Computed values

Task: estimate the r²SCAN result for Co2NbZn (space group Fm-3m) (+2.4% biaxial strain in the (001) plane, other dimensions held) (remark: without LO-TO splitting).
Answer: top zone-centre optical mode 213 cm-1

Q: What does GGA-PBEsol give for Al6Cu3Hf2Sc (space group C2/m)?
A: The DOS within ~0.4 eV of E_F is 0.406 states/eV per atom, the VRH shear modulus G is 77.27 GPa, the E_VRH is 189.4 GPa, the max. Γ phonon freq. (computed cell) is 388.3 cm-1, the formation energy referenced to the P4/mmm phases of HfCuAl2 and ScCuAl2 is -3.063 meV per atom and the Hill-averaged Poisson ratio is 0.226.

Task: estimate the r2SCAN+D3(BJ) result for AgK2O4Sb (space group I-4) (remark: doubtful).
Answer: average ε_∞ 3.351 and long-wavelength index of refraction (isotropic average) 1.831

Task: estimate the PET-MAD-S 1.6 (machine-learned potential) result for CdHgMg2S2Se2 (space group Pmm2) (+1.5% biaxial strain in the (010) plane).
Answer: strain energy per atom 3.024 meV per atom and mean biaxial stress (tension positive) 1.260 GPa

Task: estimate the HSE03 result for BeCdHgSe3 (space group P3m1) (on the lattice of BeCdHgS3).
Answer: computed minimum direct band gap 1.339 eV

Task: estimate the GGA-PBEsol result for Hg3Se2Te2Zn (space group Amm2).
Answer: formation energy from the elements -0.24 eV/atom

Q: What does WC give for Ag5Sr (space group F-43m)?
A: The formation energy from the elements is -0.15 eV/atom.

Task: estimate the r²SCAN result for Ca6TiO8 (space group Fm-3m).
Answer: formation energy from the elements -3.28 eV/atom

Q: What does GGA-PBEsol give for CuScSn (space group P6_3mc)?
A: The DOS within ~0.2 eV of E_F is 0.201 states/eV per atom.

Q: What does vdW-DF3-opt2 give for WAl3 (space group Pm-3m) (on the lattice of TiAl3)?
A: The computed bandgap energy is 0.00 eV.

Task: estimate the HSE result for LaAlGe (space group P-6m2).
Answer: formation energy from the elements -0.82 eV/atom

Q: What does HSE give for CdSnTe4Tl2 (space group I-42m)?
A: The computed bandgap energy is 0.32 eV.

Task: estimate the EAM (force field) result for Pt2Pd2Co3Ni (space group C2/m).
Answer: θ_D from elastic constants 309.9 K

Q: What does r²SCAN give for MgAg2SnSe4 (space group P-42m) (remark: without LO-TO splitting)?
A: The top zone-centre optical mode is 286 cm-1.

Q: What does PBE0-1/3 give for Cl3FRb2V (space group Immm) (+2.4% uniaxial strain along [001]) (remark: not the ground state)?
A: The magnetization M is 0.43 Bohr magnetons per atom.

Q: What does SevenNet-0 (machine-learned potential) give for AlLaZn (space group Imm2) (-2% biaxial strain in the (001) plane)?
A: The lowest optical phonon frequency at Γ (imaginary shown as negative) is 37.03 cm-1.

Q: What does r²SCAN give for Hf2MnW3 (space group R-3m)?
A: The lowest optical phonon frequency at Γ (imaginary shown as negative) is 114.8 cm-1.

Q: What does HSE give for GaRu2Sc3 (space group P4/mmm) (remark: without LO-TO splitting)?
A: The top zone-centre optical mode is 324 cm-1.

Task: estimate the GGA-PBEsol result for Cd4SSeTe2 (space group Pmm2).
Answer: lowest optical phonon frequency at Γ (imaginary shown as negative) -36.67 cm-1

Q: What does GGA-PBEsol give for MgO5TiZr (space group Cmc2_1) (at 2 GPa)?
A: The lowest optical phonon frequency at Γ (imaginary shown as negative) is 95.67 cm-1, the average ε_∞ is 4.505 and the long-wavelength index of refraction (isotropic average) is 2.123.

Task: estimate the GGA-PBEsol result for Li2CaPbBr6 (space group R3).
Answer: hole effective mass (harmonic mean over directions) 1.564 m0, VRH shear modulus G 9.48 GPa, E_VRH 24.92 GPa, second-order elastic constant C11 36.45 GPa and second-order elastic constant C12 19.27 GPa

Q: What does GGA-PBEsol give for Au3NbS2SeTe (space group Cm) (remark: doubtful)?
A: The low-frequency dielectric constant is 9.6.

Task: estimate the GGA-PBEsol result for Co2NiRu2 (space group P2/m).
Answer: formation energy referenced to the R-3m phases of Ru2Co3 and Ru2Ni3 1.187 meV per atom, Hill-averaged Poisson ratio 0.288, longitudinal sound speed in the polycrystalline material 6.380 km s⁻¹, isotropic aggregate V_S 3.479 km s⁻¹ and θ_D from elastic constants 506.9 K

Task: estimate the MACE-MPA-0 (machine-learned potential) result for Co5Fe4 (space group I4/mmm).
Answer: lowest optical phonon frequency at Γ (imaginary shown as negative) 122.7 cm-1